compound & space group & system & theory & remark & theoretical band gap [eV] & expt. \\
\hline
SrSiAsP & I212121 & - & HSE06 & - & 1.71 & - \\
FeNb$_5$ & No. 123 & under biaxial strain of -0.8% in the (001) plane & LDA & - & 0.00 & - \\
AgSrO$_2$ & No. 123 & +0.8% [001] uniaxial strain & HISS & - & 0.00 & - \\
S & P3221 & +3.6% shear strain between [1-100] and [11-20] & LDA & - & 2.13 & unstrained S (Fddd): band gap 2.6 eV (300 K) \\
AuCuSb2 & Amm2 & - & r²SCAN+SOC & - & 0.00 & - \\
VNa$_3$H$_6$ & No. 148 & - & revTPSS & - & 0.00 & - \\
MoTiP$_2$ & No. 164 & - & SOGGA & - & 0.00 & - \\
massicot (PbO) & - & under biaxial strain of +1% in the (100) plane & LDA & - & 1.89 & unstrained PbO (massicot (β), Pbcm): band gap 2.8 eV (approximate value) \\
WMoV$_2$O$_{10}$ & No. 81 & - & HSE06+D3(BJ) & not the ground state & 2.73 & - \\
AlGaSc$_2$N$_4$ & No. 123 & 1.5 GPa & HSE06 & - & 1.58 & - \\
beta-Ga2O3 & C2/m & +3% biaxial strain in the (010) plane, other dimensions held & r2SCAN & - & 2.42 & unstrained Ga2O3 (C2/m): band gap 4.8 eV \\
GaLuB$_2$O$_6$ & No. 148 & - & HSE06 & - & 6.86 & - \\
Hf2TiNi & P4mm & - & HSE06 & - & 0.00 & - \\
ScSeF & No. 194 & - & HSE06 & - & 2.00 & - \\
Na$_4$Fr$_4$Te$_3$Se & No. 107 & - & HSE06 & - & 2.39 & - \\
AlGa$_5$N$_6$ & No. 65 & under biaxial strain of +2% in the (001) plane & HISS & - & 2.40 & - \\